Compound & Space group & Theory & E_surf [J m⁻²] \\
\hline
(001) tetragonal PrOsGe surface & P4/nmm & r2SCAN & 0.52 \\